DFT results

Formula & Symmetry & Theory & Formation enthalpy [eV/atom] \\
\hline
ordered Hf$_{0.5}$Ti$_{0.5}$Se$_{2}$ & P-3m1 & r2SCAN+rVV10 & -1.41 \\
Li$_{2}$AgF$_{6}$ & P4$_{2}$/mnm & r²SCAN & -1.98 \\